First-principles data

With GAM, we obtain for Zn_Se (q = 0) in Cu₂ZnAlSe₄ in I4̄2m (32-atom simulation cell) a near-Fermi-level density of states (DOS, window half-width ≈ 0.4 eV) of 0.398 states/eV per atom.